According to harmonic transition-state theory on r2SCAN+rVV10//rev-vdW-DF2, the reaction MoCl2* → MoCl* + Cl* on Mo(110) precovered with 6.2 I per nm² (1.12 nm² cell) (remark: the same calculation in rev-vdW-DF2 missed its lab check on clean surfaces' barriers) has a log10(k$_{1}$/s⁻¹), forward step, T = 200 °C of 8.5, a log10(k$_{1}$/s⁻¹), forward step, T = 300 °C of 9.2, a log10(k$_{1}$/s⁻¹), forward step, T = 400 °C of 9.7 and a log10 of the reverse reaction rate per site in s⁻¹ at unit coverages and 300 °C of 4.2.
At the harmonic transition-state theory on optB88-vdW//rev-vdW-DF2 level, the reaction CH2NH2* → CHNH2* + H* on Al-terminated θ-CuAl2(001) (remark: the same calculation in rev-vdW-DF2 missed its lab check on barriers) shows a log10(k$_{1}$/s⁻¹), forward step, T = 200 °C of -1.4, a log10(k$_{1}$/s⁻¹), forward step, T = 300 °C of 1.1, a log10(k$_{1}$/s⁻¹), forward step, T = 400 °C of 2.9 and a log10 of the reverse reaction rate per site in s⁻¹ at unit coverages and 300 °C of -0.8.
According to harmonic transition-state theory on r2SCAN+rVV10//rev-vdW-DF2, the reaction RuO(tmm)* → RuO* + tmm* on Ru(10-11) (tmm: trimethylenemethane) (remark: the same calculation in rev-vdW-DF2 missed its lab check on barriers; DFT didn't follow the whole path) has a log10(k$_{1}$/s⁻¹), forward step, T = 200 °C of 5.7, a log10(k$_{1}$/s⁻¹), forward step, T = 300 °C of 7.0, a log10(k$_{1}$/s⁻¹), forward step, T = 400 °C of 8.0 and a log10 of the reverse reaction rate per site in s⁻¹ at unit coverages and 300 °C of 7.8.
At the harmonic transition-state theory on rev-vdW-DF2 level, the surface reaction Ti(C$_{2}$H$_{5}$)F$_{3}$(a) → TiF$_{3}$(a) + C$_{2}$H$_{5}$(a) over Al-terminated TiAl(110) (γ phase) (remark: this method missed its lab check on barriers) shows a log10(k$_{1}$/s⁻¹), forward step, T = 200 °C of 3.7, a log10(k$_{1}$/s⁻¹), forward step, T = 300 °C of 5.5, a log10(k$_{1}$/s⁻¹), forward step, T = 400 °C of 6.8 and a log10 of the reverse reaction rate per site in s⁻¹ at unit coverages and 300 °C of 9.8.